{"formula": "hydroxylated monoclinic HfO2(-111), with 2.3 terminal OH and 2.3 bridging OH per nm²", "case": "reaction O-H* + MoO2Cl2 → O-MoO2Cl* + HCl at a full inhibitor layer of (dimethylamino)trimethylsilane (bound by SiMe3(NMe2) + H* → SiC3H9* + C2H7N; 3.1 per nm²), less one molecule per cell,, 1.31 nm² cell, gas at 10 Pa", "xc": "transition-state theory on HSE06-D3(BJ)//r2SCAN+rVV10", "remark": "not checked against measurements; a lower path may exist; from a constrained structure, not a true saddle; the reference layer relaxed to a lower form; the top may be a constrained point on the way into the layer; with estimated vibrations", "k_B T² d ln k/dT for the reaction from the adsorbed state at 400 °C [eV]": 1.83, "base-10 logarithm of the unimolecular rate constant from the adsorbed state in s⁻¹ at 400 °C": -0.9, "common logarithm of the rate coefficient for the reverse process (per second) at 400 °C": 5.6, "log10 of the reactive sticking coefficient at 400 °C": -3.2}
{"formula": "amorphous SiO₂ with 4.1 OH/nm²", "case": "reaction C2F3O2* + H2O → CF3COOH + OH* at a full inhibitor layer of CF3COOH (bound by CF3COOH + OH* → C2O2F3* + H2O; 3.4 per nm²), in-plane cell area 1.45 nm², pressure of the gas 10 Pa", "xc": "transition-state theory on optB88-vdW//r2SCAN+rVV10", "remark": "r2SCAN+rVV10 missed its lab check on layers' densities and losses; an unconfirmed saddle; one patch of a glass that a learned potential made; the slab has a lower form; with estimated vibrations", "k_B T² d ln k/dT for the reaction from the adsorbed state at 250 °C [eV]": 0.80, "base-10 logarithm of the unimolecular rate constant from the adsorbed state in s⁻¹ at 250 °C": 7.0, "common logarithm of the rate coefficient for the reverse process (per second) at 250 °C": 8.1, "log10 of the reactive sticking coefficient at 250 °C": -4.4}